Computed values

crystal & case & theory & remark & binding energy (positive if bound) relative to a free H atom (charge +1 before and after) [eV] & binding energy (positive if bound) relative to a free H atom (charge -1 before and after) [eV] & binding energy (positive if bound) relative to a free H atom (charge -2 before and after) [eV] & binding energy (positive if bound) relative to a free H atom (Fermi level at the CBM of amorphous In2O3) [eV] \\
\hline
In vacancy with added H near the amorphous HfO2/amorphous In2O3 interface & 0.8 Å into the a-In2O3 from interface 1 & HISS & one site in one model; not checked against measurements & 4.26 & 4.66 & 5.36 & 3.96 \\